DFT results

An O atom (bonded to 2 Ga and 1 Zn at 1.81 to 2.02 Å) in amorphous phase of InGaZnO₄ (270 K/ps quench) (defect-free, quenched sample 3) was studied in LAK on r2SCAN geometries (remark: such values missed their lab check; a learned potential made the glass), where its ¹⁷O C_Q equals 5.02 MHz.